The initial uptake of tetrakis(dimethylamido)hafnium after the inhibitor butanal (100 Pa; a full layer wherever it stays) on bare W(110) against β-Si3N4(0001) with OH and NH densities of 6.0 and 6.0 nm⁻² (precursor supplied at 10 Pa) was studied in transition-state theory on r2SCAN+rVV10 (no better than guessing on published processes) (remark: this method missed its lab check on sticking probabilities; first steps on ideal surfaces, not a film's selectivity; the slab has a lower form; this approach missed its lab check on selectivity; uptake on W(110) may be too high), where its log10(rate on W(110) / rate on hydroxylated Si3N4) at 150 °C equals -17.8, its log10(rate on W(110) / rate on hydroxylated Si3N4) at 250 °C equals -16.5 and its log10(rate on W(110) / rate on hydroxylated Si3N4) at 350 °C equals -15.4.